With r2SCAN ΔSCF on r2SCAN+rVV10 geometries, we obtain for an N atom (in C6H16N, which has no bond to the surface; bonded to H and 3 C) of reacted NEt3 (turned into C6H16N (with H from the slab, with no bond to the surface)) on Ru(0001) with 1 ML of H in fcc sites (coverage 0.99 per nm²) (remark: not checked against measurements; other products may be lower) an initial-state part of the N 1s shift (relative to N bonded to 3 C in gaseous NEt3, after adding the adsorbate-free surface's work function) of 5.43 eV. With PBE0-D3(BJ)/SMD//B3LYP-D4, we obtain for the aqueous-phase reaction of the F⁻ ion with the hydrogen-terminated Si10 cage that cleaves the SiHF-Si bond at an edge site representing the (100) surface (3 further explicit waters, etchant at 1 mol/L, associative path) (remark: this method missed its lab check) a ΔG of the product complex vs. separated reactants (25 °C) of -46.4 kJ mol⁻¹. With DFT-r2SCAN, we obtain for Ag at the fcc Cu Σ17(410)[001] symmetric tilt grain boundary (one solute atom per 0.79 nm²) (remark: this method missed its lab check) a segregation energy at the preferred site with respect to the substitutional position in bulk Cu (negative = exothermic) of -0.87 eV. With r2SCAN on r2SCAN+rVV10 geometries, we obtain for a substrate-free HfO2 film with a thickness of 8 cation layers, cut parallel to the (110) plane of the polar Pca21 crystal (polar axis c, with 1 × (O replaced by NH) on each face per 36 Å² cell) (remark: not checked against measurements; sensitive to the arrangement of H) an absolute electrostatic potential energy difference between the vacuum regions on either side of the slab of 0.01 eV. Calculations on the surface reaction SiCl2I* → SiClI* + Cl* on the Si-terminated IrSi(011) surface (axes b < a < c) with RPBE//rev-vdW-DF2 yield an activation barrier relative to the adsorbed reactant of 0.14 eV. With RPBE on rescaled r2SCAN geometries, we obtain for a free-standing 4.12 nm thick (0001) film of WC (P-6m2) (29 atomic layers, both faces W-terminated) (remark: not checked against measurements) an energy per atom relative to the bulk crystal at 0 K (excess atoms referenced to W metal) of 0.100 eV/atom and an E_excess/A_nominal at 0 K (surplus atoms vs. metallic W) of 3.13 J m-2. With ωB97M-V//ωB97X-D3(BJ), we obtain for gaseous W(O)Me⁻ (triplet, anion of: methyloxotungsten) (remark: the singlet is spin-contaminated, so the true gap is probably about twice this) a singlet–triplet electronic energy gap (ES − ET) of 0.33 eV. With RPBE//rev-vdW-DF2, we obtain for the reaction Al(C2H5)2(Cp)* → Al(C2H5)(Cp)* + C2H5* on Al/Sc-terminated Al3Sc(111) a saddle-point energy with respect to the gaseous reactant of 0.58 eV. With rev-vdW-DF2//r2SCAN+rVV10, we obtain for HF adsorbed on diamond(111), with one H on each top C atom (coverage 1.14 per nm², intact) (remark: not checked against measurements) an energy of adsorption, negative when adsorption is favorable of -0.10 eV. Calculations on MoCl4* → MoCl3* + Cl* on Mo(110) precovered with 6.2 O/nm² (1.12 nm² cell) with r2SCAN+rVV10//rev-vdW-DF2 (remark: the same calculation in rev-vdW-DF2 missed its lab check on clean surfaces' barriers; the layer rearranges into a higher form than its reference, and a lower one may exist) yield a saddle-point energy with respect to the gaseous reactant of -4.39 eV and a transition-state destabilization relative to the clean surface, both energies referenced to the gas (positive = less stable) of 1.34 eV. With PBE0-D3(BJ), we obtain for the gas-phase reaction AlH2(dmap) → AlH2(CH3N(CH2)CH3) + CH3CHO (dmap: 1-dimethylamino-2-propoxide) (remark: not checked against measurements) a heat of reaction, ΔH, at 298 K of 253.0 kJ mol⁻¹ and a ΔS at 298 K and 1 bar of 196 J/(mol K). Calculations on an adlayer of NbCp on Si-terminated NbSi2(10-12) (1.53 nm² cell) with rev-vdW-DF2 (remark: the surface itself rearranges) yield a work function of the adsorbate-covered surface at 2.0 per nm² of 3.96 eV, a mean net charge per adsorbate from Bader analysis, coverage 2.0 per nm² of 0.57 e, a work function of the adsorbate-covered surface at 2.6 per nm² of 3.92 eV, a mean net charge per adsorbate from Bader analysis, coverage 2.6 per nm² of 0.53 e, a work function of the adsorbate-covered surface at 4.6 per nm² of 3.27 eV and a mean net charge per adsorbate from Bader analysis, coverage 4.6 per nm² of 0.38 e. With r2SCAN-D4/SMD//B3LYP-D4, we obtain for silicon–carbon bond cleavage by HF under aqueous conditions for SiC or SiCO modeled as the cluster Si(OH)3-CH2SiH3 (3 further explicit waters, etchant at 1 mol/L, dissociative path) (remark: this method missed its lab check) a ΔG‡ at 25 °C (maximum rise in G from the reactants or any prior minimum) of 137.4 kJ mol⁻¹ and a per-bond log10 TST rate (rate in s⁻¹) for 1 M etchant at T = 25 °C of -11.3. With HISS + transition-state theory with r2SCAN prefactors, we obtain for interstitial H in amorphous In-Ga oxide (In:Ga = 3:1) (mean over samples) (remark: a learned potential made the glass; the activation energy is too high, to judge by measurements) a log10 D_eff [cm²/s] (T = 100 °C, EF = CBM, trapping at q = -1) of -18.8, a log10 D_eff [cm²/s] (T = 200 °C, EF = CBM, trapping at q = -1) of -15.1, a log10 D_eff [cm²/s] (T = 300 °C, EF = CBM, trapping at q = -1) of -12.7 and a log10 D_eff [cm²/s] (T = 400 °C, EF = CBM, trapping at q = -1) of -11.0. With PBEsol ΔSCF on HSE06 geometries, we obtain for a Zn atom (bonded to 3 O at 1.86 to 1.92 Å; 1.8 Å from the defect's centre; at the interface) at an O vacancy with added 2 H (charge +4; 0.3 Å into the amorphous InGaZn4O7 from the interface) in a stack of amorphous InGaZn4O7 capped with amorphous Al2O3 (remark: atoms' shifts narrowly missed their lab check; one small model of the interface; includes a wider rearrangement of the stack; atoms move off their sites; the passivant doesn't stay bonded at the defect) a Zn 2p binding energy shift with respect to the same atom without the defect of 1.37 eV, a contribution of initial-state effects to the zinc 2p XPS shift compared with the same atom without the defect of 1.38 eV and a ΔEB^final(Zn 2p), screening term only, vs. the same atom without the defect of -0.01 eV. With DFT-HSE06, we obtain for an aluminum dopant on a silicon site in 4H-carborundum (in its lowest form at each charge) (remark: not checked against measurements) an acceptor ionization energy (1-/0) of 0.23 eV, a pressure coefficient of ε(0/-1) − EV of 1 meV/GPa and a shift per unit pressure of the (0/-1) trap depth measured from the conduction band edge, EC − ET of 1 meV/GPa. In the lab, SiC (4H, P63mc) shows a defect level above the valence band of 201 meV (for Al, acceptor, cubic Si site).